Simulation summary

| Compound | Space group | System | Functional | Specific surface energy [J/m²] |
|---|---|---|---|---|
| Zr2ON2 | C2/m | (401)-oriented surface | r²SCAN+rVV10 | 1.6 |
| RuAsTe | P2_1/c | (100)-oriented surface | r2SCAN | 0.9 |
| aphthitalite (tripotassium sodium disulfate) | - | (11-20)-oriented surface | r²SCAN+rVV10 | 0.5 |
| Al4Mo2Zr | I4/mmm | (321)-oriented surface | r2SCAN | 2.1 |
| ZnCu2GeTe2S2 | P1 | (100)-oriented surface | r2SCAN | 0.4 |
| Ta3Sb | Pm-3n | (210)-oriented surface | r2SCAN | 2.3 |
| RuY3Ge2 | Pnma | (201)-oriented surface | r2SCAN | 1.2 |
| MoCl3 | P63/mcm | (21-30) surface | r²SCAN+U+rVV10 | 0.1 |